[r²SCAN] Se5Sr4Y [#87], Zr dopant on a Sr site, 1 of 16 replaced: energy of substitution = 2.85 eV
[PET-OMat-S (machine-learned potential)] Fe3Pd13 [Amm2], Pt substituting for Pd (site 3 of 7), 1 in 26: energy of substitution = -0.10 eV
[HSE] Cd2SeTe [#26], Sb dopant on a Se site, 1 of 8 replaced: energy of substitution = 2.33 eV
[BEEF-vdW] As3Ga5NP [#44], S dopant on a N site, 1 of 5 replaced (remark: doubtful: it includes the strain energy of another functional's geometry): energy of substitution = -2.46 eV
[GGA-PBEsol] AsAu2BiCs4 [#38], Ge dopant on a Bi site, 1 of 4 replaced: energy of substitution = 1.00 eV
[GGA-PBEsol] AuBaGe [#194], Zn dopant on an Au site, 1 of 8 replaced: energy of substitution = 0.41 eV
[GGA-PBEsol] Au4Ba3 [#148], Cu dopant on an Au site (site 1 of 3), 1 of 16 replaced: energy of substitution = 1.32 eV
[GGA-PBEsol] Cu2Pt7 [#162], Fe dopant on a Cu site, 1 of 6 replaced: energy of substitution = -0.34 eV
[r²SCAN] Cu2Hf3Zn3 [#189], Ag dopant on a Cu site, 1 of 6 replaced: energy of substitution = 0.85 eV
[GGA-PBEsol] Zr3Fe [P4/mmm], Mn substituting for Fe, 1 in 8: energy of substitution = 0.27 eV
[AM05] HfNi4Pt [#216], Co dopant on a Pt site, 1 of 4 replaced (remark: doubtful: it includes the strain energy of another functional's geometry): energy of substitution = 1.92 eV
[SG4] ZrTe [P-6m2], Ti substituting for Zr, 1 in 18 (remark: doubtful: it includes the strain energy of another functional's geometry): energy of substitution = 0.69 eV
[MS-PBEl] Nb2C (niobium subcarbide) [#164], Mn dopant on a Nb site, 1 of 18 replaced (remark: doubtful: it includes the strain energy of another functional's geometry): energy of substitution = 1.27 eV
[r2SCAN+D3(BJ)] Pd3Se2Te8Ti2 [#156], Nb dopant on a Ti site (next to 3 Se and 3 Te), 1 of 6 replaced: energy of substitution = 1.36 eV
[r²SCAN] Ir4MgSb3Sr2 [#115], Sn dopant on a Sb site (5-fold site), 1 of 12 replaced: energy of substitution = 0.15 eV
[MACE-MPA-0 (machine-learned potential)] Pt2Se5Te3Ti2 [#156], I dopant on a Te site (site 2 of 3), 1 of 9 replaced (remark: doubtful: it includes the strain energy of another functional's geometry): energy of substitution = 0.53 eV
[HSE] Cu2CdSiS4 [Pmn21], Ti substituting for Cd, 1 in 4: energy of substitution = -0.96 eV
[optPBE-vdW] CCuNS [#186], Ga dopant on a Cu site, 1 of 8 replaced (remark: doubtful: it includes the strain energy of another functional's geometry): energy of substitution = 0.51 eV
[GGA-PBEsol] Sr2AlNbO6 (strontium aluminum niobate) [#225], Te dopant on an Al site, 1 of 4 replaced: energy of substitution = 9.17 eV
[HSE] cubic BaFeO3, As dopant on a Fe site, 1 of 7 replaced (remark: doubtful: it includes the strain energy of another functional's geometry): energy of substitution = -1.18 eV
[HSE] Ga4N2PAs [Amm2], Si substituting for As, 1 in 6 (remark: doubtful: it includes the strain energy of another functional's geometry): energy of substitution = 1.60 eV
[WC] Br4InRbTl2 [#10], Hg dopant on a Tl site (site 1 of 2), 1 of 8 replaced (remark: doubtful: it includes the strain energy of another functional's geometry): energy of substitution = 1.92 eV
[DFT-LDA] C15 Cr2Ti, Lu dopant on a Ti site, 1 of 8 replaced (remark: doubtful: it includes the strain energy of another functional's geometry): energy of substitution = 1.47 eV
[SG4] S4V5 [#87], Ag dopant on a vanadium site (12-fold site), 1 of 15 replaced (remark: doubtful: it includes the strain energy of another functional's geometry): energy of substitution = 3.05 eV